DFT results

cubic CuV (Pm$\bar{3}$m) was studied in DFT-PBEsol, where its N(E) within ~0.2 eV of E$_F$ equals 1.060 states/eV per atom and its average v$_F$ equals 2.136 10⁵ m/s.
Within rev-vdW-DF2, Ta2Te3 (C2/m) (-1.5% uniaxial strain along [010]) is found to have a N(E) within ~0.2 eV of E$_F$ of 0.485 states/eV per atom, an energy relative to the unstrained structure of 1.520 meV per atom and a σ$_{uniaxial}$ (tensile > 0) of -1.281 GPa.
trigonal In$_4$NPBi$_2$ (P3m1) (at a pressure of 4 GPa) was studied in hybrid DFT (HSE06) (remark: doubtful), where its N(E) within ~0.2 eV of E$_F$ equals 0.337 states/eV per atom.
Within vdW-DF-cx, Mo2NiCo (P4/mmm) (remark: doubtful) is found to have a N(E) within ~0.2 eV of E$_F$ of 0.888 states/eV per atom and an average v$_F$ of 3.309 10⁵ m/s.